Simulation summary

Task: estimate the r2SCAN result for tetragonal ordered Mg₀.₅Cd₀.₅O in No. 122.
Answer: strongest Raman line 478 cm-1, strongest Raman line percent of area 37, strongest Raman line efficiency 46 ×10⁻⁹ per cm per sr, total Raman efficiency 130 ×10⁻⁹ per cm per sr and mean electronic permittivity 3.88

Q: What does r2SCAN give for brookite TiO2 in Pbca?
A: The strongest Raman line is 154 cm-1, the strongest Raman line percent of area is 26, the strongest Raman line efficiency is 2100 ×10⁻⁹ per cm per sr, the total Raman efficiency is 7900 ×10⁻⁹ per cm per sr and the mean electronic permittivity is 6.37.
In experiments on TiO2 (rutile, P42/mnm), the electronic permittivity is 7.3 (square of refractive index).

Q: What does r²SCAN+rVV10 and r²SCAN give for MgCdTeSe in R3m?
A: The strongest Raman line is 131 cm-1, the strongest Raman line percent of area is 75, the strongest Raman line efficiency is 350 ×10⁻⁹ per cm per sr, the total Raman efficiency is 460 ×10⁻⁹ per cm per sr and the mean electronic permittivity is 5.75.

Task: estimate the r2SCAN result for trigonal ZnS (zinc sulphide) in No. 156.
Answer: strongest Raman line 274 cm-1, strongest Raman line percent of area 43, strongest Raman line efficiency 15 ×10⁻⁹ per cm per sr, total Raman efficiency 35 ×10⁻⁹ per cm per sr and mean electronic permittivity 5.42
In the lab, ZnS (zincblende, F-43m) shows an electronic permittivity of 5.14.